Simulation summary

Zn grain-boundary diffusion in the (101̄2)[12̄10] symmetric tilt GB of HCP Ru was studied in r2SCAN (remark: this method missed its lab check; may depend on the cell's width), where its migration barrier of the Zn interstitial or interstitialcy (along [1-210]) equals 0.69 eV and its migration barrier of the Zn interstitial or interstitialcy (along [10-1-1]) equals 1.51 eV.